Computed values

[r2SCAN with HSE06 band edges] lithium orthoniobate (Li3NbO4) [No. 13], Li_Nb: transition level above valence band (-3/-4) = 3.07 eV, transition level below conduction band (-3/-4) = 2.41 eV
[r2SCAN+rVV10] NbS2F2(2-12) [No. 2], terminated by 2 F (out of SF2) over S (out of Nb2S2), SF2, Nb2S (out of Nb2S2), S (out of SF2) and SF2, from the bulk band edges: electron affinity = 4.26 eV
[DFT-HSE06] beta-Si3N4 [P63/m], Mg on Si's site next to interstitial O (remark: Mg_Si–O_i(0) can rearrange into a lower defect; Mg_Si–O_i can rearrange into a lower defect): binding energy (positive if they attract) (between neutral defects) = 1.40 eV
[DD-RSH-CAM] TaBi3O7 [No. 2], V_O, Wyckoff 2i, at 0.47 0.38 0.69 in direct coordinates (remark: further charges may be stable): transition level above valence band (+2/0) = 2.67 eV, transition level below conduction band (+2/0) = 1.64 eV, transition level above valence band (0/-2) = 3.21 eV, transition level below conduction band (0/-2) = 1.09 eV
[r2SCAN with HSE06 band edges] barium tetrafluoroborate (Ba(BF4)2) [No. 12], F_i: unpaired electrons (charge +1) = 0.00, unpaired electrons (charge 0) = 1, unpaired electrons (charge -1) = 0.00
[r2SCAN with HSE06 band edges] Lu2Ge2O7 [P-1], Al on Ge's site, site 2i at 0.3 0.33 0.73 (remark: further charges may be stable): zero phonon line (electron capture at charge 0) = 4.05 eV, relaxation energy (electron capture at charge 0) = 1.24 eV, mean phonon energy (electron capture at charge 0) = 51 meV, lower bound on the Huang Rhys factor (electron capture at charge 0) = 24.2, classical barrier to nonradiative capture (electron capture at charge 0) = 1.60 eV, emission peak if radiative (electron capture at charge 0) = 2.81 eV
[DFT-HSE06] wurtzite gallium nitride, H_i–Al_Ga: binding energy (positive if they attract) (Fermi level at the valence band's top) = 0.02 eV, binding energy (positive if they attract) (Fermi level at mid-gap) = 0.02 eV, binding energy (positive if they attract) (Fermi level at the conduction band's bottom) = 0.15 eV, binding energy (positive if they attract) (between neutral defects) = 0.02 eV
[DFT-HSE06] Hf0.5Zr0.5SiO4 [No. 141], random solid solution: computed band gap = 6.65 eV
[r2SCAN with HSE06 band edges] scheelite-type strontium tungstate, F_O: emission width at 300 K (hole capture at charge 0) = 0.70 eV
[DFT-r2SCAN] PdMgO3(10-11) [No. 161], terminated by O over Pd, O and Mg and, on the other side, terminated by O over Mg, O and Pd: mean surface energy = 2.27 J/m², mean tensile surface stress averaged over directions = 0.2 N/m
[DFT-r2SCAN] magnesium sulfide (MgS) [No. 160], (01-12) surface plane, terminated by a half-occupied layer of Mg over S, Mg, S and Mg, from the bulk band edges: ionization energy = 7.33 eV
[r2SCAN with HSE06 band edges] Be2SeS [I-42d], Li on Be's site, in the growth that favours it most (remark: further charges may be stable): formation energy with Fermi level in mid gap = 0.34 eV